Calculated properties

TiNbCN (space group I41md) by r2SCAN => lattice constant a 4.363 Å, lattice constant c 8.778 Å, density 6.630 g/cm³, mean distance to the nearest neighbour 2.133 Å, shortest distance between two atoms 2.087 Å
RhNi4Al5(101) surface (space group P4/mmm), 8.5 Å film by PBEsol => work function 4.39 eV
ZnAl3(110) surface (space group P4/mmm), 4.0 Å film by HISS (remark: doubtful) => density of states within about 0.2 eV of the Fermi level 0.318 states/eV per atom
MnNiS4 (space group Imma), nitrogen atom occupying a sulfur lattice site (next to 2 Mn and 1 Ni), 12.5% N by r²SCAN+rVV10 (remark: not the ground state) => density of states within about 0.4 eV of the Fermi level 0.297 states/eV per atom, spin polarisation near the Fermi level 12.34 %, net spin moment of the cell 4.76 μB
NbAlC(110) surface (space group P4/nmm), 11.1 Å film by HSE06 => work function 3.72 eV
MoPd2(0001) surface (space group R-3m), 13.4 Å film by BLYP (remark: doubtful: it includes the strain energy of another functional's geometry) => surface energy 0.64 J/m2
Cd5S4Te (space group I-4m2), (100) surface, 8.5 Å film by PBEsol => electron affinity 4.27 eV
Mg2SnZnO4 (space group Pmm2), Al substituting for Zn, 1 in 4 by r²SCAN+D3(BJ) => substitution energy -1.81 eV